* AsCd2O6Y (space group #146): HISS lowest zone-center optical phonon frequency (negative if imaginary) 86.11 cm-1
* HfMgSc2 (space group #123): HSE06 hybrid DFT cell volume per atom 23.6 Å³/atom
* H4PtSr2 (space group #139): optB88-vdW electron effective mass 0.39 m_0
* AsCdSeTl (space group #160): r2SCAN meta-GGA cell volume per atom 29.9 Å³/atom
* Ga4S7Sr (space group #15): r2SCAN meta-GGA static dielectric constant ε0 10.0
* CsCl-type RuV, uniaxial strain ε = +4.5% along [111]: HSE06 hybrid DFT density of electronic states g(E) within roughly 0.2 eV on either side of the Fermi level 1.170 states/eV per atom, mean magnitude of the group velocity on the Fermi surface 4.050 10⁵ m/s, energy relative to the unstrained structure 14.03 meV/atom, longitudinal stress in uniaxial tension (+) or compression (−) 8.806 GPa
* K2BaMo2O8 (space group R-3m), +2% uniaxial strain along [1-100], other dimensions held: HSE06+BSE lowest direct exciton binding energy 2.662 eV, lowest bright exciton energy 3.684 eV, index of refraction at 589 nm (excitons included) 1.833
* Cs2H2SSe (space group Pm): GGA-PBEsol lowest zone-center optical phonon frequency (negative if imaginary) 14.55 cm-1, mean high-frequency relative permittivity 3.086, orientationally averaged refractive index in the long-wavelength limit 1.757
* MoNbP3Ti (space group #146): r2SCAN meta-GGA (remark: without LO-TO splitting) top zone-centre optical mode 390 cm-1
* As4Ga3In2Sb (space group #44): GGA-PBEsol (remark: without LO-TO splitting) top zone-centre optical mode 250 cm-1
* NiAs-type MgTe (space group #194): r2SCAN meta-GGA lowest zone-center optical phonon frequency (negative if imaginary) 93.31 cm-1, κl,avg (300 K) 2.618 W/m-K, in-plane (⊥ c) lattice thermal conductivity at room temperature 2.251 W/m-K, c-axis phonon thermal conductivity κph at room temperature 3.354 W/m-K, average lattice thermal conductivity of the isotopically pure crystal at room temperature 2.652 W/m-K
* Ag2GeMgSe2Te2 (space group #5): HISS electron effective mass 0.16 m_0
* HNaS (space group #87), +2.4% biaxial strain parallel to (001), zero out-of-plane strain: DFT-LDA energy relative to the unstrained structure 3.801 meV/atom, direction-averaged in-plane stress σip (positive for tension) 1.438 GPa
* NaSiH (space group P21/m): OFR2 cell volume per atom 16.2 Å³/atom
* SrPdMnSi2 (space group F222): r2SCAN meta-GGA density of electronic states g(E) within roughly 0.4 eV on either side of the Fermi level 0.415 states/eV per atom, spin polarisation in the vicinity of the Fermi level 22.11 %, largest atomic spin magnetic moment 3.716 Bohr magnetons
* Sn2TaV (space group #44): HSE06 hybrid DFT cell volume per atom 21.4 Å³/atom
* Al2In2NP3 (space group #5): r2SCAN meta-GGA cell volume per atom 19.8 Å³/atom
* AgBr2Li4N (space group #166): PBE0-1/3 calculated bandgap energy 2.86 eV
* GdInO3 (space group #167): PBEsol+SOC magnetic moment 1.39 μB per atom
* S3SeTe3Y4 (space group #5): GGA-PBEsol (remark: doubtful) reciprocal of the direction-averaged inverse hole effective mass 0.534 m_0
* AgSc4Zn (space group #123): TPSS (remark: doubtful: it includes the strain energy of another functional's geometry) E_f -0.17 eV per atom
* Pt3Pd (space group Pm-3m): optB86b-vdW density of electronic states g(E) within roughly 0.2 eV on either side of the Fermi level 1.865 states/eV per atom
* Al6As2P3Sb (space group #25): HSEsol (remark: doubtful) reciprocal of the direction-averaged inverse hole effective mass 0.394 m_0
* HfTiIr2Cu2Ga2 (space group P-4m2): r2SCAN meta-GGA cell volume per atom 14.6 Å³/atom